Simulation summary

Task: estimate the optB88-vdW result for 1T-TiSe2 (P-3m1).
Answer: C$_{13}$ 15.21 GPa, C$_{33}$ 39.86 GPa, C$_{44}$ 14.38 GPa and ν$_{VRH}$ 0.229
As measured, it has a C33 of 39 GPa (trigonal, single crystal, inelastic neutron scattering) and a C44 of 14.3 GPa (trigonal, single crystal, inelastic neutron scattering).